DFT results

crystal; symmetry; case; method; result
GaAlAsP; Pmm2; -; PBEsol; longest center-to-vertex distance in the P coordination polyhedron 2.380 Å
Nb2AsP3; Cm; -1.5% uniaxial strain along [001]; PBE; "longest center-to-vertex distance in the P coordination polyhedron 2.988 Å; mean transverse strain ε_trans 0.348 %"
Al2AsPO8; P222; -; PBE+D3(BJ); longest center-to-vertex distance in the P coordination polyhedron 1.571 Å
MnPTe3; C2/m; biaxially strained by -1% in the (001) plane; rev-vdW-DF2; "longest center-to-vertex distance in the P coordination polyhedron 2.195 Å; out-of-plane strain normal to (001) 0.874 %"
ordered InP0.75Sb0.25; Amm2; +2.4% axial strain in the [010] direction; PBE; "longest center-to-vertex distance in the P coordination polyhedron 2.685 Å; mean transverse strain ε_trans -0.646 %"
NbTaAsP; Imm2; biaxially strained by -1.2% in the (010) plane; PBEsol; "longest center-to-vertex distance in the P coordination polyhedron 2.541 Å; out-of-plane strain normal to (010) 1.141 %"
InGa5P3As3; Cm; -1.5% biaxial strain in the (001) plane; PBEsol; "longest center-to-vertex distance in the P coordination polyhedron 2.510 Å; out-of-plane strain normal to (001) 1.120 %"
B2NP; Cmm2; -; PBE+D3(BJ); longest center-to-vertex distance in the P coordination polyhedron 1.858 Å
ordered In0.5Ga0.5P; Cm; +0.75% axial strain in the [100] direction; PBE; "longest center-to-vertex distance in the P coordination polyhedron 2.571 Å; mean transverse strain ε_trans -0.179 %"
BaPSe3; P21/c; +0.8% axial strain in the [001] direction; PBE; "longest center-to-vertex distance in the P coordination polyhedron 2.273 Å; mean transverse strain ε_trans -0.274 %"
ordered NbAs0.5P0.5; Pc; +1.5% axial strain in the [010] direction; PBE; "longest center-to-vertex distance in the P coordination polyhedron 2.640 Å; mean transverse strain ε_trans -0.343 %"
MnP-type iron(III) phosphide; -; biaxially strained by -1% in the (010) plane; PBE; "longest center-to-vertex distance in the P coordination polyhedron 2.597 Å; out-of-plane strain normal to (010) 0.937 %"
ordered Ta0.5Nb0.5P; Imm2; biaxially strained by -1.6% in the (001) plane; PBE; "longest center-to-vertex distance in the P coordination polyhedron 2.530 Å; out-of-plane strain normal to (001) 1.628 %"
SnPSe3; P21/c; -2% axial strain in the [100] direction; PBE; "longest center-to-vertex distance in the P coordination polyhedron 2.258 Å; mean transverse strain ε_trans 0.636 %"
AlIn5PSb5; Cm; +2% axial strain in the [100] direction; LDA; "longest center-to-vertex distance in the P coordination polyhedron 2.625 Å; mean transverse strain ε_trans -0.670 %"
Co2P; Pnma; -1.5% uniaxial strain along [001]; PBEsol; "longest center-to-vertex distance in the P coordination polyhedron 2.499 Å; mean transverse strain ε_trans 0.605 %"
Nb3TaAs2P2; Cm; biaxially strained by +1% in the (001) plane; PBEsol; "longest center-to-vertex distance in the P coordination polyhedron 2.553 Å; out-of-plane strain normal to (001) -0.823 %"
Ba2Fe4P3Br3; Amm2; +3% uniaxial strain along [100]; PBEsol; "longest center-to-vertex distance in the P coordination polyhedron 2.293 Å; mean transverse strain ε_trans -1.136 %"
BiP6; C2/m; +1% axial strain in the [001] direction; PBEsol; "longest center-to-vertex distance in the P coordination polyhedron 2.899 Å; mean transverse strain ε_trans -0.158 %"
Ga2In2P3Sb; Amm2; -1.6% axial strain in the [100] direction; PBE; "longest center-to-vertex distance in the P coordination polyhedron 2.594 Å; mean transverse strain ε_trans 0.386 %"
Al2Sc5P7; C2/m; biaxially strained by +1% in the (010) plane; r2SCAN; "longest center-to-vertex distance in the P coordination polyhedron 2.719 Å; out-of-plane strain normal to (010) -0.429 %"
AlB2N2P; Cm; biaxially strained by -1% in the (001) plane; r2SCAN+D3(BJ); "longest center-to-vertex distance in the P coordination polyhedron 2.026 Å; out-of-plane strain normal to (001) 0.390 %"
CsCrP2Se7; C2; at 1 GPa; PBE; "longest center-to-vertex distance in the P coordination polyhedron 2.321 Å; volume change -8.151 %"
Ga2NP; Cm; +2% axial strain in the [100] direction; PBEsol; "longest center-to-vertex distance in the P coordination polyhedron 2.446 Å; mean transverse strain ε_trans -0.474 %"
indium metaphosphate; Cc; biaxially strained by -0.8% in the (001) plane; PBE; "longest center-to-vertex distance in the P coordination polyhedron 1.612 Å; out-of-plane strain normal to (001) 0.565 %"
ordered GaP0.75As0.25; Amm2; -; PBEsol; longest center-to-vertex distance in the P coordination polyhedron 2.379 Å
beta-Li3PO4; Pmn21; -1.5% biaxial strain in the (100) plane; PBE; "longest center-to-vertex distance in the P coordination polyhedron 1.559 Å; out-of-plane strain normal to (100) 1.195 %"
PbBaPI; Pmm2; at a pressure of 0.5 GPa; PBE; "longest center-to-vertex distance in the P coordination polyhedron 3.080 Å; volume change -3.192 %"
InSbPAs; Pmm2; biaxially strained by -0.75% in the (010) plane; PBEsol; "longest center-to-vertex distance in the P coordination polyhedron 2.921 Å; out-of-plane strain normal to (010) 0.315 %"
LiPSe2; Cc; biaxially strained by +2.4% in the (100) plane; PBE; "longest center-to-vertex distance in the P coordination polyhedron 2.377 Å; out-of-plane strain normal to (100) -0.768 %"
BaEuNi4P4; C2/m; -1.2% biaxial strain in the (100) plane; PBEsol; "longest center-to-vertex distance in the P coordination polyhedron 2.270 Å; out-of-plane strain normal to (100) 2.185 %"
Cs4PF; Pmn21; biaxially strained by +1.5% in the (001) plane; PBEsol; "longest center-to-vertex distance in the P coordination polyhedron 3.707 Å; out-of-plane strain normal to (001) -0.973 %"